First-principles data

HSE06 gives Gd_Ta in B-tantalum pentoxide (C2/c) (remark: further charges may be stable) a ZPL energy for electron capture by the -1 charge state of 3.52 eV, a lattice relaxation energy for electron capture by the -1 charge state of 1.61 eV, a ⟨ħω⟩ (e⁻ capture, initial q = -1) of 51 meV, a lower bound on the Huang–Rhys factor S for electron capture in charge state -1 of 31.3, a classical barrier for nonradiative electron capture in the -1 charge state of 0.57 eV and a peak photon energy emitted if electron capture by the -1 charge state is radiative of 1.91 eV.
r²SCAN with HSE06 band edges gives Be_B in CaGaO4B (Ccc2) a ZPL energy for electron capture by the 0 charge state of 4.19 eV, a lattice relaxation energy for electron capture by the 0 charge state of 2.07 eV, a ⟨ħω⟩ (e⁻ capture, initial q = 0) of 58 meV, a lower bound on the Huang–Rhys factor S for electron capture in charge state 0 of 35.7, a classical barrier for nonradiative electron capture in the 0 charge state of 0.54 eV and a peak photon energy emitted if electron capture by the 0 charge state is radiative of 2.11 eV.